First-principles data

Calculations on AgAuBr₂ (space group Pccm) with r²SCAN yield a mh* along the heaviest direction of 0.93 m0, a splitting between the top two valence bands at the VBM of 0.95 eV, a smallest vertical gap to the next band up among states near the conduction band edge of 0.75 eV, a smallest energy separation to the next band among states near the valence band maximum of 0.83 eV and a r2SCAN hole effective mass averaged in the layer plane of 0.39 m0.
Calculations on wurtzite zinc(II) selenide (space group P6₃mc) with r²SCAN yield an E_form of -0.85 eV per atom. Experiment gives ZnSe (F-43m) a formation enthalpy of -163 kJ/mol, or -0.8447 eV/atom (298 K).
Calculations on A15 Ta₃Ge with r2SCAN+rVV10 yield an E_form of -0.21 eV per atom.
Calculations on bismuth chromite (space group R3c) with r²SCAN yield an E_form of -1.84 eV per atom.
With HSE06, we obtain for Al₂GeSiS₂ (space group P2₁/m) an E_form of -0.66 eV per atom.
With PBEsol, quasi-harmonic to first order, we obtain for PrBr (space group P6₃/mmc) a mean linear thermal expansivity at 300 K calculated with the PBEsol functional of 22.7 ppm/°C and a mode-averaged Grüneisen parameter at 300 K calculated with the PBEsol functional of 2.16.
With r2SCAN+rVV10, we obtain for KNbOBr4 (space group C2) an E_form of -1.71 eV per atom.
Calculations on RbTaOCl₄ (space group P4) with r²SCAN yield a high-frequency dielectric constant ε∞ of 3.22.